Computed values

When the reaction O-H* + O-Cu(dmap)* → (O)2Cu* + Hdmap (later ligand exchange; following O-H* + Cu(dmap)2 → O-Cu(dmap)* + Hdmap; the grafted Cu is bonded to one O of the surface; dmap = 1-dimethylamino-2-propoxo) on amorphous SiO2 with 4.1 OH per nm² (1.45 nm² cell) is calculated with transition-state theory on HSE06-D3(BJ)//r2SCAN+rVV10 (remark: r2SCAN+rVV10 missed its lab check on barriers; may be largely strain; one patch of a glass that a learned potential made; the products lie above the transition state), the log10 k (s⁻¹) for barrier crossing from the initial state of the path, 100 °C is 11.6, the log10 k (s⁻¹) for barrier crossing from the initial state of the path, 200 °C is 11.9, the log10 k (s⁻¹) for barrier crossing from the initial state of the path, 300 °C is 12.1 and the log10 k (s⁻¹) for barrier crossing from the initial state of the path, 400 °C is 12.2.